First-principles data

Within PBEsol on r²SCAN geometries, Mn replacing C in tungsten hemicarbide (W$_2$C) (#162) (lowest-energy inequivalent site) (remark: not checked against measurements) is found to have a solution energy of Mn relative to bulk Mn and diamond of 3.67 eV.
Within rev-vdW-DF2, the reaction NH3* + O* → NH2* + OH* on Ir(111) precovered with 6.8 CN per nm² (slab area 1.03 × 10⁻¹⁴ cm² per cell) (remark: this method missed its lab check on clean surfaces' barriers; the layer rearranges into a higher form than its reference, and a lower one may exist; the search may have missed a lower arrangement of the layer) is found to have an activation barrier with respect to the separately adsorbed reactants of 1.41 eV, an activation barrier for the back reaction starting from separately adsorbed products of 0.52 eV and an E$_{TS}$(covered) − E$_{TS}$(clean), both relative to the gas phase of 0.25 eV.
Within r²SCAN+rVV10, the reaction O-H* + Zr(NMe2)4 → O-Zr(NMe2)3* + HNMe2 (first ligand exchange) on hydroxylated m-HfO$_2$($\bar{1}$11) (2.3 terminal OH, 2.3 bridging OH and 2.3 H$_2$O per nm²) (slab model with a 1.31 nm² lateral cell) (remark: other bonds change too) is found to have a ZPE(TS) − ZPE(adsorbed state) of -0.04 eV, a ZPE correction to the transition state energy, referenced to the separated reactants of -0.04 eV, a zero-point vibrational energy (ZPVE) correction to the adsorption energy of the reactant before it reacts of 0.01 eV and a change in zero-point energy from the separated reactants to the separated products of 0.00 eV.
Within r²SCAN, a freestanding (100) thin film (t = 1.84 nm) of niobium monophosphide (NbP) (#109) (thickness of 11 atomic planes) (remark: magnetic here, unlike the bulk, perhaps spuriously; functionals differ widely on its moments) is found to have a DOS at E$_F$ of 0.252 states/(eV atom).